Simulation summary

Q: What does HSE06+D3(BJ) give for As at the S position (AsS) (site 1 of 3) in triclinic Cd2SSe in P1 (1 of 6 replaced) (remark: doubtful)?
A: The net spin magnetization integrated over the cell is 0.000 μB and the max. atomic spin moment ms is 0.000 μB.

Q: What does PW91 give for Ag at the Cd position (AgCd) in rhombohedral CdSiN2 in R3m (1 of 7 replaced)?
A: The net spin magnetization integrated over the cell is 1.074 μB and the max. atomic spin moment ms is 0.220 μB.

Q: What does mBJ give for S at the Cl position (SCl) in rhombohedral Ba2PCl in R-3m (1 of 7 replaced)?
A: The net spin magnetization integrated over the cell is 1 μB and the max. atomic spin moment ms is 0.075 μB.

Q: What does LDA give for N at the O position (NO) (site 1 of 7) in monoclinic Mg3Zn4O7 in Cm (7.14% N doping)?
A: The net spin magnetization integrated over the cell is 1 μB and the max. atomic spin moment ms is 0.574 μB.